Q: What does r2SCAN give for intermetallic Mn2CuGa4 (#139)?
A: The interband ε_2 at 3 eV is 12 and the interband ε_2 at 5 eV is 13.

Q: What does r2SCAN give for intermetallic MgPtBi (#216)?
A: The bulk modulus B_0 is 92 GPa.

Task: estimate the r2SCAN result for Cs2Pb(TeO3)2 (#166).
Answer: E above hull 10 meV/atom, cohesive energy per atom 3.77 eV atom⁻¹, density ρ 5.59 g/cm3 and spin-orbit-corrected formation energy per atom -1.385 eV atom⁻¹

Q: What does r2SCAN+rVV10 give for K3H2At3 (#2)?
A: The mean Bader atomic volume of potassium is 23.4 Å^3, the mean Bader atomic volume of hydrogen is 9.4 Å^3 and the mean Bader atomic volume of astatine is 69.2 Å^3.